Relaxed structures from a DFT study of CHF3 adsorbed on bare MgO(100)

They can include metastable forms and reference structures, such as a clean host or a free molecule. Learned potentials proposed many of the starting structures, and made any amorphous part.

A slab (CF3HMg48O48), relaxed in r2SCAN+rVV10 with the first 32 atoms held:
101
Lattice="11.8655 0 0 0 11.8655 0 0 0 21" pbc="T T F"
O 1.464 1.476 5
O 4.431 1.476 5
O 7.397 1.476 5
O 10.364 1.476 5
Mg 2.948 2.96 5.04
Mg 5.915 2.96 5.04
Mg 8.881 2.96 5.04
Mg 11.847 2.96 5.04
O 1.464 4.442 5
O 4.431 4.442 5
O 7.397 4.442 5
O 10.364 4.442 5
Mg 2.948 5.926 5.04
Mg 5.915 5.926 5.04
Mg 8.881 5.926 5.04
Mg 11.847 5.926 5.04
O 1.464 7.408 5
O 4.431 7.408 5
O 7.397 7.408 5
O 10.364 7.408 5
Mg 2.948 8.892 5.04
Mg 5.915 8.892 5.04
Mg 8.881 8.892 5.04
Mg 11.847 8.892 5.04
O 1.464 10.375 5
O 4.431 10.375 5
O 7.397 10.375 5
O 10.364 10.375 5
Mg 2.948 11.859 5.04
Mg 5.915 11.859 5.04
Mg 8.881 11.859 5.04
Mg 11.847 11.859 5.04
Mg 1.464 1.473 7.121
Mg 4.431 1.476 7.12
Mg 7.398 1.473 7.122
Mg 10.364 1.471 7.125
O 2.948 2.96 7.12
O 5.915 2.96 7.12
O 8.882 2.96 7.119
O 11.846 2.96 7.119
Mg 1.467 4.444 7.118
Mg 4.431 4.443 7.12
Mg 7.395 4.444 7.118
Mg 10.364 4.444 7.117
O 2.948 5.926 7.12
O 5.914 5.926 7.12
O 8.881 5.924 7.12
O 11.847 5.924 7.12
Mg 1.465 7.41 7.119
Mg 4.431 7.41 7.12
Mg 7.397 7.41 7.12
Mg 10.364 7.41 7.119
O 2.948 8.892 7.12
O 5.914 8.892 7.12
O 8.879 8.889 7.117
O 11.849 8.889 7.117
Mg 1.463 10.376 7.122
Mg 4.431 10.375 7.12
Mg 7.399 10.376 7.122
Mg 10.364 10.377 7.124
O 2.948 11.859 7.121
O 5.914 11.859 7.121
O 8.88 11.861 7.126
O 11.847 11.861 7.126
O 1.465 1.48 9.242
O 4.431 1.476 9.241
O 7.397 1.48 9.242
Mg 2.949 2.959 9.2
Mg 5.913 2.959 9.2
Mg 8.873 2.965 9.183
Mg 11.855 2.965 9.183
O 1.465 4.444 9.24
O 4.431 4.443 9.241
O 7.397 4.444 9.24
O 10.364 4.441 9.246
Mg 2.948 5.927 9.2
Mg 5.914 5.927 9.2
Mg 8.88 5.928 9.2
Mg 11.848 5.928 9.2
O 1.465 7.408 9.24
O 4.431 7.409 9.241
O 7.398 7.408 9.24
O 10.364 7.406 9.239
Mg 2.948 8.893 9.201
Mg 5.915 8.893 9.201
Mg 8.882 8.892 9.197
Mg 11.845 8.892 9.197
O 1.468 10.373 9.239
O 4.431 10.375 9.24
O 7.394 10.373 9.24
O 10.364 10.366 9.219
Mg 8.875 11.848 9.226
Mg 11.853 11.848 9.226
Mg 2.949 11.858 9.201
Mg 5.914 11.858 9.201
O 10.364 1.487 9.265
H 10.373 1.657 11.732
F 9.278 11.844 11.689
F 11.462 11.841 11.69
C 10.371 0.643 12.124
F 10.37 0.6 13.453

A slab (CF3HMg48O48), relaxed in r2SCAN+rVV10 with the first 32 atoms held:
101
Lattice="11.8655 0 0 0 11.8655 0 0 0 21" pbc="T T F"
O 1.464 1.476 5
O 4.431 1.476 5
O 7.397 1.476 5
O 10.364 1.476 5
Mg 2.948 2.96 5.04
Mg 5.915 2.96 5.04
Mg 8.881 2.96 5.04
Mg 11.847 2.96 5.04
O 1.464 4.442 5
O 4.431 4.442 5
O 7.397 4.442 5
O 10.364 4.442 5
Mg 2.948 5.926 5.04
Mg 5.915 5.926 5.04
Mg 8.881 5.926 5.04
Mg 11.847 5.926 5.04
O 1.464 7.408 5
O 4.431 7.408 5
O 7.397 7.408 5
O 10.364 7.408 5
Mg 2.948 8.892 5.04
Mg 5.915 8.892 5.04
Mg 8.881 8.892 5.04
Mg 11.847 8.892 5.04
O 1.464 10.375 5
O 4.431 10.375 5
O 7.397 10.375 5
O 10.364 10.375 5
Mg 2.948 11.859 5.04
Mg 5.915 11.859 5.04
Mg 8.881 11.859 5.04
Mg 11.847 11.859 5.04
Mg 1.464 1.479 7.123
Mg 4.43 1.476 7.119
Mg 7.396 1.476 7.119
Mg 10.367 1.48 7.124
O 2.949 2.959 7.119
O 5.915 2.959 7.12
O 8.881 2.956 7.121
O 11.845 2.957 7.13
Mg 1.464 4.442 7.123
Mg 4.43 4.443 7.12
Mg 7.396 4.445 7.118
Mg 10.367 4.442 7.124
O 2.949 5.927 7.118
O 5.914 5.926 7.119
O 8.88 5.926 7.119
O 11.847 5.927 7.12
Mg 1.465 7.408 7.12
Mg 4.431 7.408 7.12
Mg 7.397 7.408 7.12
Mg 10.364 7.408 7.12
O 2.948 8.892 7.119
O 5.915 8.892 7.12
O 8.881 8.893 7.12
O 11.847 8.893 7.12
Mg 1.467 10.373 7.118
Mg 4.431 10.375 7.12
Mg 7.396 10.374 7.119
Mg 10.364 10.373 7.118
O 2.948 11.857 7.119
O 5.915 11.858 7.12
O 8.883 11.86 7.122
O 11.844 11.859 7.121
O 1.467 1.469 9.236
O 4.433 1.476 9.239
O 7.399 1.476 9.242
Mg 2.949 2.96 9.202
Mg 5.912 2.96 9.201
Mg 8.871 2.97 9.189
Mg 11.861 2.973 9.241
O 1.471 4.449 9.231
O 4.432 4.442 9.239
O 7.395 4.443 9.237
O 10.357 4.444 9.235
Mg 2.948 5.925 9.2
Mg 5.913 5.926 9.201
Mg 8.881 5.926 9.201
Mg 11.847 5.926 9.202
O 1.464 7.41 9.239
O 4.431 7.409 9.239
O 7.397 7.409 9.24
O 10.364 7.41 9.239
Mg 2.948 8.891 9.201
Mg 5.913 8.891 9.201
Mg 8.881 8.889 9.201
Mg 11.848 8.889 9.201
O 1.465 10.373 9.238
O 4.431 10.375 9.239
O 7.397 10.375 9.24
O 10.364 10.377 9.242
Mg 11.857 11.85 9.188
Mg 2.949 11.859 9.2
Mg 5.912 11.858 9.201
Mg 8.873 11.851 9.192
O 10.359 1.471 9.279
H 10.495 1.593 11.542
F 0.029 3.021 11.592
C 11.014 2.226 12.266
F 10.174 3.029 12.922
F 11.714 1.52 13.153
